Co (111) in Fd-3m, #227, 5.6 Å thick film by DFT (PBEsol) → surface energy 2.82 J/m² [experimental value: Co (Fm-3m): mean surface energy 1.95 J/m² (solid-vapour, near melting point)]
MoWSi4 (010) in Cmmm, #65, 15.7 Å thick film by DFT (PBEsol) (remark: doubtful: it includes the strain energy of another functional's geometry) → surface energy 2.79 J/m²
CdYRbAs2 (010) in Cmc2_1, #36, 7.5 Å thick film by PBE+rVV10L (remark: doubtful: it includes the strain energy of another functional's geometry) → surface energy 0.98 J/m²
Al2Ti (100) in Cmmm, #65, 11.8 Å thick film by EAM (force field) → surface energy 1.05 J/m²
Ge2SiN4 (010) in P2_1/m, #11, 7.6 Å thick film by SevenNet-l3i5 (machine-learned potential) → surface energy 2.17 J/m²
InGa4As5 in R3m, (11-20) surface, 8.1 Å film by DFT (r2SCAN) (remark: doubtful: it includes the strain energy of another functional's geometry) → surface energy 0.63 J/m²
Ca2Sn in Pnma, (001) surface, 4.8 Å film by PET-OMAD-S (machine-learned potential) → surface energy 0.71 J/m²
AgP2 in P21/c, (001) surface, 14.5 Å film by DFT (PBE) → surface energy 0.90 J/m²
Al5In (010) in C2/m, #12, 4.5 Å thick film by MACE-MPA-0 (machine-learned potential) → surface energy 0.88 J/m²
GaAl4Sb5 in Imm2, (100) surface, 8.7 Å film by r2SCAN+D4 (remark: doubtful: it includes the strain energy of another functional's geometry) → surface energy 0.72 J/m²
AgCrS2 in R3m, (11-20) surface, 3.5 Å film by PET-OMat-S (machine-learned potential) → surface energy 0.37 J/m²
ScGaO3 in R-3, (11-20) surface, 10.4 Å film by DFT-LDA (remark: doubtful: it includes the strain energy of another functional's geometry) → surface energy 1.65 J/m²
B2 AlNi (110) in Pm-3m, #221, 18.4 Å thick film by PET-OMat-S (machine-learned potential) → surface energy 1.57 J/m²
body-centered cubic K (111), 21.2 Å thick film by DFT (PBEsol) (remark: doubtful: it includes the strain energy of another functional's geometry) → surface energy 0.15 J/m² [experimental value: K (bcc, Im-3m): mean surface energy 0.149 J/m²]
Hf2AgN3 (11-20) in R-3m, #166, 4.9 Å thick film by PET-OMAD-S (machine-learned potential) → surface energy 2.20 J/m²
HInO2 (100) in Pmn2_1, #31, 6.6 Å thick film by revPBE (remark: doubtful: it includes the strain energy of another functional's geometry) → surface energy 0.96 J/m²
Al5Cu3Ru2 (110) in C2/m, #12, 11.9 Å thick film by DFT (PBEsol) → surface energy 1.93 J/m²
Mo2W3 (100) in C2/m, #12, 19.5 Å thick film by DFT (PBEsol) (remark: doubtful: it includes the strain energy of another functional's geometry) → surface energy 3.74 J/m²
NiPtCoFe (110) in P4mm, #99, 7.3 Å thick film by DFT (PBE) (remark: doubtful: it includes the strain energy of another functional's geometry) → surface energy 2.28 J/m²
BaSrZrTiO6 in I-4, (100) surface, 5.7 Å film by DFT (PBEsol) → surface energy 0.93 J/m²
NiCo2FeB2 (110) in Fmm2, #42, 3.6 Å thick film by BLYP (remark: doubtful: it includes the strain energy of another functional's geometry) → surface energy 1.72 J/m²
Zn3MgS4 (100) in Pmn2_1, #31, 3.8 Å thick film by DFT (PBEsol) → surface energy 0.43 J/m²
monoclinic ZrO2 (010) in P2_1/c, #14, 10.5 Å thick film by DFT (PBE) → surface energy 2.18 J/m² [experimental value: ZrO2 (monoclinic, P21/c): mean surface energy 3.4 J/m² (surface enthalpy, anhydrous surface, averaged over facets, calorimetry on nanoparticles)]
AlIn2PSb2 (010) in Cm, #8, 6.6 Å thick film by PBE+D3(BJ) (remark: doubtful: it includes the strain energy of another functional's geometry) → surface energy 0.69 J/m²